When PH3 on a c(2×2)-Cl/Cu(100) surface with half a monolayer of Cl in the fourfold hollows (molecular adsorption, coverage 0.99 nm⁻²) is calculated with vdW-DF2 (remark: not checked against measurements), the ΔE_ads (negative means binding) is -0.19 eV.

We ran ωB97M-V/SMD//B3LYP-D4 with no outer waters on the aqueous conversion of [Ce(C4H5O6)(H2O)6]²⁺ (square antiprismatic, doublet, ligand bound by 1 alcohol OH and 1 carboxyl O, protonated at alcohol O, carboxyl O and coordinated alcohol O) to [Ce(C4H5O6)(H2O)6]²⁺ (capped square antiprismatic, doublet, ligand bound by 2 alcohol OH and 1 carboxyl O, protonated at carboxyl O and coordinated alcohol O ×2) (ligand, in any protonation state: L-tartrate) (remark: not checked against measurements) and found that its standard free energy change ΔG° at 25 °C is 2.0 kJ/mol.

When the elementary step Ni(CH2CHCH)* → Ni* + CH2CHCH* on the Al-terminated Ni2Al3(10-11) slab is calculated with RPBE//rev-vdW-DF2 (remark: this method puts whole depositions too far uphill), the ΔEr (each adsorbed species calculated separately) is 0.14 eV.

We ran r²SCAN+rVV10 on an unsupported 2-cation-layer ZrO2 (110) slab cleaved from the tetragonal P42/nmc phase (hkl for a 3.6 × 3.6 × 5.2 Å cell, adsorbate-free, in-plane cell optimized, areas quoted as cleaved) (remark: not checked against measurements; the film left that phase as it relaxed, and what it became depends on the search) and found that its mean d(M–O_2c) at the surface is 1.96 Å, its average Bader charge of 2-fold coordinated surface O is -1.22 e, its mean d(M–O_4c) at the surface is 2.23 Å and its average Bader charge of 4-fold coordinated surface O is -1.38 e.

When an O atom (bonded to 2 Ga and 1 Zn; 3.32 Å from the defect) at an O vacancy holding two H (charge +2; as one H on metal and a hydroxyl; the missing O was bonded to 2 Ga and 2 Zn; nearest metals Ga at 1.7 Å, Ga at 2.3 Å, Zn at 2.4 Å, Zn at 2.5 Å and Ga at 3.5 Å) in amorphous Ga-Zn oxide (Ga:Zn = 2:1) is calculated with HSE06 on r²SCAN geometries (remark: such values missed their lab check; a learned potential made the glass), the ¹⁷O quadrupole coupling constant (C_Q) is 5.81 MHz.

We ran harmonic transition-state theory on rev-vdW-DF2 on surface decomposition of AlH(CH3)2Cl* to AlH(CH3)2* + Cl* on the Al termination of NiAl(100) (remark: this method missed its lab check on barriers) and found that its log10 of the reverse reaction rate per site in s⁻¹ at unit coverages and 300 °C is 8.3.

We ran optB88-vdW//rev-vdW-DF2 on the reaction CH2CNH* → CHCNH* + H* on Pt(111) (remark: the same calculation in rev-vdW-DF2 missed its lab check) and found that its energy barrier for the surface reaction from the adsorbed initial state is 0.81 eV and its energy of the activated complex relative to the reactant in the gas phase is -1.09 eV.

We ran r²SCAN+rVV10 on the reaction W-O + NH3 → W-NH2 + H-O of one molecule with one W-O bond in amorphous WO3 (at one 1.93 Å bond picked as typical, with the attacked W bonded to 6 O, and the leaving O to 2 W at an angle of 109° to the bond, at the transition state) (remark: a learned potential made the glass; its cells are open ones, with large voids; the attacked bond doesn't fully break) and found that its q_Bader(attacked W) is 3.02 e, its Bader effective charge of the departing O atom is -1.17 e, its QTAIM charge of the molecule's N atom is -1.23 e and its transferred-H Bader charge is 0.65 e.

We ran ωB97M-V//ωB97X-D3(BJ) on the gas-phase dissociative electron attachment e⁻ + Zr(OMe)3(OSiMe3) → Zr(OMe)3 + OSiMe3⁻ (remark: not checked against measurements) and found that its thermochemical reaction threshold ΔE(0 K) is 2.79 eV.

We ran RPBE on r²SCAN geometries on interstitial Nb in TiSi in Pnma (remark: not checked against measurements; it pushes an atom of Ti off its site) and found that its dissolution energy of Nb, referenced to bulk Nb is 4.97 eV.

When an O atom (bonded to 3 In and 1 Zn; 2.78 Å from the defect) at an O vacancy holding one H (charge -1; as H on metal; the missing O was bonded to 3 In; nearest metals In at 1.7 Å, In at 2.0 Å, In at 2.3 Å, In at 2.9 Å and Zn at 3.4 Å) in amorphous In-Zn oxide (In:Zn = 5:1) is calculated with HSE06 on r²SCAN geometries (remark: such values missed their lab check; a learned potential made the glass; the structure isn't a minimum in HSE06; it may ionize in a larger cell; metals trap two of the electrons, and in HSE06 such forms are almost never as stable as charge +1), the ¹⁷O quadrupole coupling constant (C_Q) is 1.74 MHz.

We ran HSE06 on r²SCAN geometries on an O atom (bonded to 2 Ga and 1 Zn at 1.87 to 1.99 Å) (the higher in coupling of 2 such) in non-crystalline Ga-Zn oxide of metal composition Ga:Zn = 5:1 (melt-quench model no. 7, without defects) (remark: such values missed their lab check; a learned potential made the glass) and found that its ¹⁷O quadrupole coupling constant (C_Q) is 5.65 MHz.

We ran r²SCAN+rVV10 on vacancy-compensated antipolar Pbca-HfO2 (3.12 cation% Al, 3.12 cation% Y, 1.56% of O sites vacant) (no applied stress, one SQS realization with cell contents Hf30AlYO63) and found that its V/N_cation is 32.94 Å³.

When the gas-phase dissociative ionization e⁻ + Pt(CO)2(CNMe) → Pt(CO)2 + CNMe⁺ + 2 e⁻ (CNMe: methyl isocyanide) is calculated with CCSD(T)//ωB97X-D3(BJ) (remark: not checked against measurements), the thermochemical reaction threshold ΔE(0 K) is 12.32 eV.

When one impact of a neutral 75 eV Ar atom on clean W(110) surface (0° off normal, aimed 0.1 Å from the uppermost W, initial line of flight 0.10 Å from top W and 1.48 Å from W at depth 2.1 Å, T_sub = 0 K) is calculated with r²SCAN+rVV10 on r²SCAN geometries (remark: not checked against measurements; a longer run might end differently; one trajectory, not a mean), the permanent energy change of the relaxed substrate and any sputtered or scattered species at rest, referenced to the unbombarded substrate and free projectile is 4.94 eV.

When the etch step *OH + *OH → *O + H2O(g) (H2O forming from OH and a neighbouring OH; once the site has reacted with 2 HF) on clean bixbyite-type In2O3(111) (simulation cell of 1.78 nm²) is calculated with HSE06-D3(BJ)//r²SCAN+rVV10 (remark: the initial surface may have a lower form), the calculated band gap of the thin slab before the reaction step, including surface states is 2.35 eV, the E_HOMO (slab, before reaction, vs. vacuum) is -6.97 eV and the LUMO level of the slab before the etch step (E_vac = 0) is -4.62 eV.

When a surface O atom (bonded to 3 Hf; 3.8 Å below the adsorbate-free surface's top heavy atom) beside reacted Al(NMe2)3 (turned into C6H19AlN3 (with H from the slab, on Hf and O)) on amorphous HfO2 bearing 6.7 OH groups per square nanometer (at a coverage of 0.84/nm²) is calculated with r²SCAN ΔSCF on r²SCAN+rVV10 geometries (remark: its lab check passed, but had no case like this; one small patch, and a learned potential made the glass; other products may be lower), the O 1s core-level binding energy (CLBE, from the surface's pre-adsorption vacuum level, aligned to one measured peak) is 534.34 eV, the O 1s core-level shift with respect to the substrate line is -0.01 eV, the initial-state term of ΔEB(O 1s) relative to the substrate line is -0.07 eV and the O 1s core-level shift from the substrate line (final-state part only) is 0.06 eV.

When an intermediate of the gas-phase ligand exchange HfH(CH3O)3 + BH3 → HfH2(CH3O)2 + BH2OCH3 (singlet, with both the old and the new bonds) is calculated with ωB97X-D3(BJ), the r(B–O) for the bond made in the reaction is 1.53 Å and the MBO(B–O) for the bond formed during the reaction is 0.62.

We ran ωB97M-V//ωB97X-D3(BJ) on the gas-phase dissociation Sb(NEtMe)2(OH)⁺ → Sb(NEtMe)2 + OH⁺ (remark: not checked against measurements) and found that its dissociation energy at 0 K is 9.47 eV.

When K on Ga's site in wurtzite GaN in P63mc (charge -1, spin 1/2, about Cs symmetry, nucleus: K with 5 N at 2.33 to 3.12 Å, part of the defect, 2.33 Å from the atom with the most spin) is calculated with PBEsol on HSE06 geometries, the eQV_zz/h for the potassium-39 nucleus is 4.76 MHz and the local spin population from Voronoi analysis is 0.044 electrons.

When interstitial O near the interface of SiO2 on the polar faces of Al0.25Ga0.75N (5.1 Å into the Al0.25Ga0.75N from interface 2, the N face, (000-1), of Al0.25Ga0.75N against SiO2, bonded to 2 Al + 2 Ga at charge +2, bonded to 3 Al at charge -2) is calculated with TASK (remark: one site in one model; a metastable level in HSE06; not converged with the cell's size; the same calculation in HSE06 missed its lab check), the thermodynamic charge transition level ε(-1/-2) referenced to the Al0.25Ga0.75N valence band maximum is 1.62 eV.

When a Ga atom (bonded to 4 O; 3.71 Å from the defect) at an O vacancy holding one H (charge +1; as H on metal; the missing O was bonded to 1 In, 1 Ga and 1 Zn; nearest metals Ga at 1.9 Å, Zn at 1.9 Å, In at 2.2 Å, Ga at 3.5 Å and Ga at 3.5 Å) in amorphous InGaZnO4 generated with a cooling rate of 3 K/ps is calculated with r²SCAN (remark: such values missed their lab check; a learned potential made the glass), the nuclear quadrupole coupling constant C_Q of ⁷¹Ga is -24.8 MHz and the quadrupole asymmetry parameter η is 0.66.

We ran HSE06 on interstitial H in the near-interface region of the Al2SiO5/GaN(0001) system (1.8 Å into amorphous Al2SiO5 from interface 1 (Ga face, (0001), of GaN against Al2SiO5), bonded to 1 O at charge +1 and to 1 Si at charge -1, EF at the GaN VBM, vs. H2 molecules) (remark: one site in one model; the H stays a proton, with its electrons on the stack's own atoms; not checked against measurements) and found that its ΔHf (q = 0) is 1.94 eV.

When an O vacancy in the near-interface region of SiO2 on strained Si0.5Ge0.5(001) (matched to Si) (5.7 Å into the amorphous SiO2 from interface 1, total charge 0, reaction: Si-Si + a free H atom → Si• + H-Si, or a bridge of H) is calculated with r²SCAN + harmonic transition-state theory (remark: one path at one site in one model; only H's modes are counted; no tunnelling; not checked against measurements), the ratio of reverse rate constants for H and D, kr(H)/kr(D), at 125 °C is 4.3 and the ratio of reverse rate constants for H and D, kr(H)/kr(D), at 400 °C is 2.3.

When a complex of Li incorporated on the Ga sublattice and a H interstitial defect (Li_Ga–H_i) in beta-gallium oxide in C2/m, monoclinic (charge +1, spin 1, on the Ga site with 4 O at a mean 1.84 Å, about Cs symmetry, nucleus: Ga with 4 O at 1.82 to 1.89 Å, 1.89 Å from the atom with the most spin, mean of 2 alike) is calculated with PBEsol on HSE06 geometries, the local spin population from Voronoi analysis is -0.004 electrons.

When Si(OCH3)4 + N2H4 → Si(NHNH2)(OCH3)3 + CH3OH (gas-phase protonolysis) is calculated with transition-state theory with Eckart tunneling on ωB97M-V//ωB97X-D3(BJ) (remark: this method missed its lab check on rates), the log10(k∞/cm³ molecule⁻¹ s⁻¹) at 100 °C is -30.3, the log10(k∞/cm³ molecule⁻¹ s⁻¹) at 200 °C is -27.0, the log10(k∞/cm³ molecule⁻¹ s⁻¹) at 300 °C is -24.9 and the log10(k∞/cm³ molecule⁻¹ s⁻¹) at 400 °C is -23.3.

We ran r²SCAN+rVV10 on layered hexagonal ZnO co-doped with 4.17 cat% Na and 4.17 cat% In, held flat (no applied stress, one SQS realization with cell contents Zn44Na2In2O48) (remark: not checked against measurements) and found that its a-axis lattice parameter is 3.441 Å and its c-axis lattice parameter is 4.454 Å.

When rs-Al0.67Sc0.33N with 8.33 cation% Ca and 8.33 cation% Si (no applied stress, one SQS realization with cell contents Al24Sc16Si4Ca4N48) is calculated with r²SCAN (remark: the same calculation in r2SCAN+rVV10 missed its lab check), the energy relative to the wurtzite-type (B4) structure is 217.9 meV per formula unit.

When a self-supporting film (orientation (0001), thickness 2.23 nm) of rhenium in P63/mmc, hexagonal (at 300 K, for charge transport in the [11-20] direction in a slab of 10 atomic planes) is calculated with r²SCAN (remark: not checked against measurements), the Sharvin conductance per unit width with EF shifted by -0.2 eV is 37.8 G₀/nm, the Sharvin conductance per unit width with EF shifted by -0.1 eV is 33.0 G₀/nm, the Sharvin conductance per unit width with EF shifted by +0.1 eV is 28.2 G₀/nm and the Sharvin conductance per unit width with EF shifted by +0.2 eV is 27.5 G₀/nm.

We ran r²SCAN on an O atom (neighbours Ga at 1.99 Å (which has 5 O), In at 2.15 Å (5 O), In at 2.22 Å (6 O), In at 2.23 Å (5 O); 2.49 Å from the defect) at an O vacancy holding one H (charge +1; as H on metal; the missing O was bonded to 4 In; nearest metals In at 2.0 Å, In at 2.2 Å, In at 2.3 Å, In at 2.6 Å and In at 3.6 Å) in amorphous In-Ga oxide (In:Ga = 2:1) (remark: such values missed their lab check; a learned potential made the glass) and found that its ¹⁷O quadrupole coupling constant (C_Q) is 2.48 MHz and its quadrupole asymmetry parameter η is 0.58.

When W on Hf's site near the interface of amorphous HfO2 on monolayer WSe2 (3.4 Å into the amorphous HfO2 from interface 1, at a site bonded to 6 O) is calculated with HSE06+D3(BJ) (remark: one site in one model; this method missed its lab check), the A_iso(183W) of the atom with the highest spin population, q = -1 is -72.9 MHz.

We ran ωB97X-D3(BJ) on the gas-phase oxidative addition CoCl2 + SiH2Cl2 → Co(SiH2Cl)Cl3 (remark: a species has a lower, rearranged form; a species is a high-lying sextet, not what would really form) and found that its 298 K reaction entropy at 1 bar is -116.2 J/(mol K) and its zero-point energy correction to the reaction enthalpy is -3.4 kJ/mol.